DFT results

Formula, System, Method, Remark, Result
bare Ir(111), "ordered monolayer of the amine C18H39N (R-NH2 → RNH2*, R = octadecyl), 3.93 molecules per nm², 1 per cell", rev-vdW-DF2, -, "tail gauche bond count 0 per cell; mean number of surface anchoring bonds 1 per molecule; N–Ir adsorption bond length (N of the molecule, Ir of the surface) 2.18 angstrom"
4H-SiC(0001) slab whose top Si atoms each carry one OH, "ordered monolayer of the aminosilane C16H37NSi (O-H* + R-SiMe2(NMe2) → O-SiMe2R* + HNMe2, R = dodecyl), 1-molecule cell, 3.05 molecules/nm²", rev-vdW-DF2, on the hexagonally stacked one of this polytype's two terraces; the reference surface relaxed to a lower form, "tail gauche bond count 0 per cell; mean number of surface anchoring bonds 1 per molecule; Si–O adsorption bond length (Si of the molecule, O of the surface) 1.68 angstrom"
bare RuAl(110) surface, "ordered monolayer of the phosphonic acid C4H11O3P (R-PO(OH)2 → RPO3H* + ½ H2, R = butyl), 2-molecule cell, 3.19 molecules/nm²", rev-vdW-DF2, r2SCAN+rVV10's magnetism here may be an artefact, tail gauche bond count 0 per cell; mean number of surface anchoring bonds 2 per molecule; average length of the bonds between the molecule's oxygen and surface aluminum 1.89 angstrom; average length of the bonds between the molecule's oxygen and surface ruthenium 2.23 angstrom
bare NiAl(110), "ordered monolayer of the amine C4H11N (R-NH2 → RNH2*, R = butyl), 3.46 molecules per nm², 2 per cell", rev-vdW-DF2, -, tail gauche bond count 0 per cell; mean number of surface anchoring bonds 1 per molecule; average length of the bonds between the molecule's nitrogen and surface aluminum 2.13 angstrom
bare β-Ga₂O₃(010), "ordered monolayer of the phosphonic acid C4H11O3P (R-PO(OH)2 → RPO3H* + H*, R = butyl, H* on a surface anion), 2-molecule cell, 2.91 molecules/nm²", rev-vdW-DF2, "protons moved, so the layer isn't quite the equation's product; includes a rearrangement of the surface", tail gauche bond count 0 per cell; mean number of surface anchoring bonds 2.5 per molecule; average length of the bonds between the molecule's oxygen and surface gallium 1.99 angstrom
bare Au(111) surface, "ordered monolayer of the carboxylic acid C7H5F9O2 (R-COOH → RCOO* + ½ H2, R = 1H,1H,2H,2H-perfluorohexyl), 1-molecule cell, 2.75 molecules/nm²", rev-vdW-DF2, without the herringbone reconstruction, tail gauche bond count 0 per cell; mean number of surface anchoring bonds 2 per molecule; average length of the bonds between the molecule's oxygen and surface gold 2.24 angstrom
bare wurtzite ZnO(10-10), "ordered monolayer of the amine C18H39N (R-NH2 → RNH2*, R = octadecyl), 2.98 molecules per nm², 1 per cell", rev-vdW-DF2, -, "tail gauche bond count 0 per cell; mean number of surface anchoring bonds 1 per molecule; N–Zn adsorption bond length (N of the molecule, Zn of the surface) 2.06 angstrom"